Computed values

- Mo(110)-(2×1) with 0.5 ML of O in threefold hollow sites, surface Mo atom (bonded to 2 O and 10 Mo, and to O of the adsorbate; 1.1 Å below the adsorbate-free surface's top heavy atom) beside intact adsorbed CoCp(CO)2, adsorption density 0.89 nm⁻²: r2SCAN on r2SCAN+rVV10 geometries Bader effective charge of molybdenum in the ground state 0.78 e, final-state partial charge on Mo from Bader analysis, including the charge of the core hole 0.32 e